CaPt2Ge2 [P4/nmm], r2SCAN structure; r2SCAN+SOC + Boltzmann transport with a constant relaxation time (remark: the same calculation in r2SCAN missed its lab check on Hall coefficients for a constant mean free path; the mean Hall coefficient's sign depends on the scattering that is assumed; so anisotropic that a polycrystal's value can lie far from the mean); ordinary Hall effect (OHE) coefficient in a weak a-axis magnetic field at 295 K (negative for electrons): -0.201 ×10⁻¹⁰ m³/C; ordinary Hall coefficient R0 in the low-field limit (T = 295 K, H ∥ c, negative for electrons): -0.351 ×10⁻¹⁰ m³/C; directionally averaged low-field Hall coefficient R0 at T = 295 K: -0.251 ×10⁻¹⁰ m³/C
In2Bi [P63/mmc], r2SCAN structure; r2SCAN + Boltzmann transport with a constant relaxation time (remark: this method missed its lab check on Hall coefficients for a constant mean free path; without dispersion, so weakly bound layers or chains may lie too far apart; a component's sign depends on the scattering that is assumed); ordinary Hall effect (OHE) coefficient in a weak a-axis magnetic field at 295 K (negative for electrons): -3.38 ×10⁻¹⁰ m³/C; ordinary Hall coefficient R0 in the low-field limit (T = 295 K, H ∥ c, negative for electrons): 0.767 ×10⁻¹⁰ m³/C; directionally averaged low-field Hall coefficient R0 at T = 295 K: -2.00 ×10⁻¹⁰ m³/C